compound, space group, method, result
Li2CrOCl5, Cm, hybrid DFT (HSE06), total magnetic moment per atom 0.1 Bohr magnetons per atom
MgAu2Al, P6_3/mmc, PET-OMat-S (machine-learned potential), Hill shear modulus 37.45 GPa; Young's modulus (Voigt–Reuss–Hill average) 99.21 GPa; single-crystal elastic constant C11 154.2 GPa; single-crystal elastic constant C12 76.52 GPa; single-crystal elastic constant C13 63.10 GPa; single-crystal elastic constant C33 137.9 GPa